1. NbTaVN3 (space group P3m1, no. 156), at a pressure of 12 GPa: SevenNet-l3i5 (machine-learned potential) (remark: doubtful: it relaxed to a cell whose proportions differ from the given one's by over 8%) V/N 9.7 Å³ per atom